{"compound": "Ir4Rh3", "space_group": "I4/mmm, no. 139", "method": "r²SCAN", "ρλ product along the least favorable axis [×10⁻¹⁶ Ω m²]": 6.67}
{"compound": "Mn4Se8Zn", "space_group": "F-43m, no. 216", "method": "r²SCAN", "Zn 3d PDOS at E_F (states/eV/Zn atom)": 0.008, "Mn 3d PDOS at E_F (states/eV/Mn atom)": 0.32, "Se 4p PDOS at E_F (states/eV/Se atom)": 0.36}
{"compound": "Co2GaY6", "space_group": "Immm, no. 71", "method": "r²SCAN", "number of 4p electrons per gallium atom in filled states": 2.6, "DOS-weighted average of E − E_F over occupied Ga 4p states [eV]": -1.63}
{"compound": "Ni10Si2Tm", "space_group": "P4/nmm, no. 129", "method": "r²SCAN", "nearest-neighbour Ni–Si distance [Å]": 2.29, "Ni–Ni nearest-neighbor distance [Å]": 2.38, "nearest-neighbour Tm–Ni distance [Å]": 2.84}
{"compound": "C18H17F3N2", "space_group": "P-1", "method": "HSE", "computed smallest direct gap [eV]": 3.74, "bandgap calculated with spin–orbit coupling (SOC) [eV]": 3.71}
{"compound": "AlH5Rb2", "space_group": "P4/mmm, no. 123", "method": "r²SCAN", "electron density-of-states effective mass [mₑ]": 0.83, "effective conduction band density of states (300 K) [per cm³]": 1.9e+19, "gap to the next-higher conduction band [eV]": 2.04, "effective mass of holes [mₑ]": 1.1, "m*_DOS,h [mₑ]": 1.1, "valence-band effective DOS at 300 K [per cm³]": 2.8e+19}
{"compound": "K3N6Pa2U", "space_group": "C2/m, no. 12", "method": "r²SCAN shifted to the HSE06 gap", "direct optical absorption onset E_onset at 1 μm⁻¹ [eV]": 3.04, "computed absorption onset energy minus bandgap [eV]": 0.04, "direct optical absorption onset E_onset at 10 μm⁻¹ [eV]": 3.12, "589 nm absorption coefficient due to k-conserving transitions [per μm]": 0.00, "ideal solar cell efficiency η (thickness L = 0.5 μm, direct absorption) [%]": 3.6}
{"compound": "Mg13Ir", "space_group": "C2/m", "method": "r²SCAN", "avg. Bader charge (Mg) [e]": 0.67, "avg. Bader charge (Ir) [e]": -7.88}